First-principles data

When a (001) slab of Sr4GaBi [C2/c] (thickness t = 12.3 Å) is calculated with HSE12, the calculated band gap is 0.3 eV.
We ran DFT-PBEsol on the (100) surface of Hf4Rh3Zn [I4/mmm] (9.2 Å film) and found that its calculated band gap is 0.0 eV.
We ran DFT-HSE06 on a (100) slab of MgCdS2 [Pna2_1] (thickness t = 7.1 Å) and found that its calculated band gap is 3.4 eV.
We ran MS-PBEl on Mg8Bi [I4/mmm] and found that its calculated band gap is 0.0 eV.
We ran DFT-HSE06 on a (10-10) slab of Ag5Cu4 [P31m] (thickness t = 12.4 Å) and found that its calculated band gap is 0.0 eV.
We ran r2SCAN+D3(BJ) on Pd3NiSe8 [C2/m] and found that its calculated band gap is 0.0 eV.
When YCu2As2 [P-3m1] is calculated with DFT-HSE06, the calculated band gap is 0.0 eV.
When Ti3V2C5 [C2/m] is calculated with DFT-r2SCAN, the calculated band gap is 0.0 eV.